Computed values

MACE-MPA-0 (machine-learned potential) predicts that cubic VMgF₆ in Fm3̄m, #225 has a longitudinal wave velocity of the polycrystalline aggregate of 7.024 km s⁻¹, a transverse wave speed c_T in a polycrystalline solid of 3.931 km s⁻¹ and a Debye temperature derived from elastic moduli of 529.5 K.
DFT-LDA gives trigonal Hg₆TeS₅ in P31m, #157 a longitudinal wave velocity of the polycrystalline aggregate of 3.234 km s⁻¹, a transverse wave speed c_T in a polycrystalline solid of 1.245 km s⁻¹ and a Debye temperature derived from elastic moduli of 141.6 K.
GGA-PBEsol gives orthorhombic AlFe₁₄Si in Cmmm, #65 a longitudinal wave velocity of the polycrystalline aggregate of 6.349 km s⁻¹, a transverse wave speed c_T in a polycrystalline solid of 3.523 km s⁻¹ and a Debye temperature derived from elastic moduli of 527.6 K.
vdW-DF-C09 gives cubic Sn₂Cu in Fm3̄m, #225 (with the lattice vectors of IrSn₂) a longitudinal wave velocity of the polycrystalline aggregate of 3.501 km s⁻¹, a transverse wave speed c_T in a polycrystalline solid of 1.086 km s⁻¹ and a Debye temperature derived from elastic moduli of 131.9 K.
MACE-MPA-0 (machine-learned potential) gives PtIn7 in Fm-3m a longitudinal wave velocity of the polycrystalline aggregate of 2.637 km s⁻¹, a transverse wave speed c_T in a polycrystalline solid of 0.831 km s⁻¹ and a Debye temperature derived from elastic moduli of 97.14 K.
r²SCAN gives tetragonal FeNi₃ in I4/mmm, #139 a longitudinal wave velocity of the polycrystalline aggregate of 6.176 km s⁻¹, a transverse wave speed c_T in a polycrystalline solid of 3.315 km s⁻¹ and a Debye temperature derived from elastic moduli of 497.9 K. Experiment gives FeNi3 (phase not stated) a Debye temperature of 400 K (calorimetric, approximate value, specific heat).
r²SCAN gives cubic Pd₃Ir in Pm3̄m, #221 (with the lattice vectors of IrRh₃) a longitudinal wave velocity of the polycrystalline aggregate of 5.515 km s⁻¹, a transverse wave speed c_T in a polycrystalline solid of 2.727 km s⁻¹ and a Debye temperature derived from elastic moduli of 379.2 K.
PET-MAD-S 1.6 (machine-learned potential) gives cubic VRbN₂ in Fd3̄m, #227 a longitudinal wave velocity of the polycrystalline aggregate of 6.583 km s⁻¹, a transverse wave speed c_T in a polycrystalline solid of 3.244 km s⁻¹ and a Debye temperature derived from elastic moduli of 418.0 K.
GGA-PBEsol gives VAu3 in I4/mmm (remark: not the ground state) a longitudinal wave velocity of the polycrystalline aggregate of 3.728 km s⁻¹, a transverse wave speed c_T in a polycrystalline solid of 1.671 km s⁻¹ and a Debye temperature derived from elastic moduli of 221.4 K.
MACE-MPA-0 (machine-learned potential) predicts that TiTaFeIr in F-43m has a longitudinal wave velocity of the polycrystalline aggregate of 4.361 km s⁻¹, a transverse wave speed c_T in a polycrystalline solid of 1.899 km s⁻¹ and a Debye temperature derived from elastic moduli of 258.9 K.
MACE-MPA-0 (machine-learned potential) predicts that cubic Pd₃Mg₃P₄ in P4̄3m, #215 has a longitudinal wave velocity of the polycrystalline aggregate of 5.176 km s⁻¹, a transverse wave speed c_T in a polycrystalline solid of 2.315 km s⁻¹ and a Debye temperature derived from elastic moduli of 289.4 K.
PET-OMat-S+D3(BJ) (machine-learned potential) predicts that cubic RhMnHfGe in F4̄3m, #216 has a longitudinal wave velocity of the polycrystalline aggregate of 5.232 km s⁻¹, a transverse wave speed c_T in a polycrystalline solid of 2.795 km s⁻¹ and a Debye temperature derived from elastic moduli of 383.7 K.
WC predicts that Cs3H2F in Cmcm has a longitudinal wave velocity of the polycrystalline aggregate of 2.626 km s⁻¹, a transverse wave speed c_T in a polycrystalline solid of 1.545 km s⁻¹ and a Debye temperature derived from elastic moduli of 166.6 K.
r²SCAN gives orthorhombic Au₃Pd₃Mn₂ in Pmmm, #47 a longitudinal wave velocity of the polycrystalline aggregate of 4.192 km s⁻¹, a transverse wave speed c_T in a polycrystalline solid of 2.112 km s⁻¹ and a Debye temperature derived from elastic moduli of 280.9 K.
SevenNet-0 (machine-learned potential) predicts that cubic Ir₆NbHf in Fm3̄m, #225 has a longitudinal wave velocity of the polycrystalline aggregate of 4.419 km s⁻¹, a transverse wave speed c_T in a polycrystalline solid of 1.768 km s⁻¹ and a Debye temperature derived from elastic moduli of 240.0 K.
PET-OMat-S (machine-learned potential) predicts that cubic Zr₄P in Pm3̄m, #221 has a longitudinal wave velocity of the polycrystalline aggregate of 5.313 km s⁻¹, a transverse wave speed c_T in a polycrystalline solid of 2.748 km s⁻¹ and a Debye temperature derived from elastic moduli of 318.7 K.
SevenNet-0 (machine-learned potential) gives cubic NbSTe in F4̄3m, #216 (remark: doubtful: the cell is unstable against strain in DFT) a longitudinal wave velocity of the polycrystalline aggregate of 2.904 km s⁻¹, a transverse wave speed c_T in a polycrystalline solid of 1.224 km s⁻¹ and a Debye temperature derived from elastic moduli of 141.2 K.
MACE-MPA-0 (machine-learned potential) predicts that ScAgZnAl in F-43m (on the lattice of ScCuZnAl) has a longitudinal wave velocity of the polycrystalline aggregate of 5.672 km s⁻¹, a transverse wave speed c_T in a polycrystalline solid of 2.766 km s⁻¹ and a Debye temperature derived from elastic moduli of 371.3 K.
GGA-PBEsol predicts that tetragonal ordered Al₀.₈Ga₀.₂As in I4̄, #82 has a longitudinal wave velocity of the polycrystalline aggregate of 5.589 km s⁻¹, a transverse wave speed c_T in a polycrystalline solid of 3.162 km s⁻¹ and a Debye temperature derived from elastic moduli of 368.7 K.
SevenNet-l3i5 (machine-learned potential) predicts that cubic IrTi₂ in Fd3̄m, #227 has a longitudinal wave velocity of the polycrystalline aggregate of 4.791 km s⁻¹, a transverse wave speed c_T in a polycrystalline solid of 1.741 km s⁻¹ and a Debye temperature derived from elastic moduli of 231.3 K.
PET-OMat-S (machine-learned potential) gives cubic AlCo₂Zr in Fm3̄m, #225 (with the lattice vectors of ZrCo₂Ga) a longitudinal wave velocity of the polycrystalline aggregate of 6.038 km s⁻¹, a transverse wave speed c_T in a polycrystalline solid of 3.285 km s⁻¹ and a Debye temperature derived from elastic moduli of 453.6 K.
SevenNet-0 (machine-learned potential) gives cubic ScCa₂AsO₆ in Fm3̄m, #225 a longitudinal wave velocity of the polycrystalline aggregate of 8.135 km s⁻¹, a transverse wave speed c_T in a polycrystalline solid of 4.216 km s⁻¹ and a Debye temperature derived from elastic moduli of 617.0 K.
SevenNet-0 (machine-learned potential) predicts that cubic ordered ZnSe₀.₇₅S₀.₂₅ in P4̄3m, #215 has a longitudinal wave velocity of the polycrystalline aggregate of 4.378 km s⁻¹, a transverse wave speed c_T in a polycrystalline solid of 2.215 km s⁻¹ and a Debye temperature derived from elastic moduli of 260.9 K.
r²SCAN predicts that cubic ZnCa₂Ge in Fm3̄m, #225 has a longitudinal wave velocity of the polycrystalline aggregate of 4.837 km s⁻¹, a transverse wave speed c_T in a polycrystalline solid of 2.995 km s⁻¹ and a Debye temperature derived from elastic moduli of 341.5 K.